Q: What does PBEsol+DMFT give for C15 TaCo2 (space group Fd-3m)?
A: The computed bandgap is 0.00 eV.

Q: What does DFT-r2SCAN give for Ba2Ca2GaSn (space group P-1)?
A: The computed bandgap is 0.00 eV.

When unstrained MgO (Fm-3m) is measured, the band gap is 7.8 eV (direct).
Task: estimate the DD-r2SCANH result for magnesium monoxide (+3.6% biaxial strain in the (110) plane, other dimensions held).
Answer: computed bandgap 7.52 eV

Q: What does DFT-PBEsol give for VPdS2 (space group R-3m)?
A: The computed bandgap is 0.00 eV.

Q: What does DFT-r2SCAN give for CsRbHgO2 (space group I4mm)?
A: The computed bandgap is 2.46 eV.

Task: estimate the DD-r2SCANH result for FrRbKH3 (space group C2/m).
Answer: computed bandgap 4.81 eV

Task: estimate the DFT-HSE06 result for ordered W0.5Mo0.5Rh (space group P4/mmm).
Answer: computed bandgap 0.00 eV

Task: estimate the DFT-HSE06 result for K3NbO4 (space group Imm2).
Answer: computed bandgap 4.24 eV